Calculated properties

DFT-r2SCAN gives NiRhCuGe (F-43m) a formation energy of -0.2 eV atom⁻¹.
DFT-r2SCAN predicts that In3La3Rh2 (#12) has a formation energy of -0.8 eV atom⁻¹.